Simulation summary

DFT (PBEsol) run on BaO [P63/m] finished: energy difference ΔE vs. the rock salt (B1) structure = 119.6 meV per atom
BLYP run on RbCl [P6_3/mmc] finished: energy difference ΔE vs. the rock salt (B1) structure = 31.23 meV per atom